[r²SCAN] Si dangling bond back-bonded to two C and one O near the SiO₂/3C-SiC(001) interface, 0.8 Å into the 3C-SiC from interface 2, Fermi level at the VBM of 3C-SiC, against H2 molecules (remark: one site in one model; not checked against measurements): defect formation energy with the hydrogen-passivated site as the starting structure, charge +1 = -0.37 eV, defect formation energy with the hydrogen-passivated site as the starting structure, charge 0 = 1.06 eV, defect formation energy with the hydrogen-passivated site as the starting structure, charge -1 = 3.63 eV
[r2SCAN+rVV10] O dangling bond (backed by two Al) near the interface of amorphous Al₂O₃ on monolayer MoS₂, 1.2 Å into the amorphous Al2O3 from interface 1, Fermi level at the VBM of monolayer MoS2, against H2 molecules (remark: one site in one model; includes a wider rearrangement of the stack; not checked against measurements): defect formation energy with the hydrogen-passivated site as the starting structure, charge 0 = 2.94 eV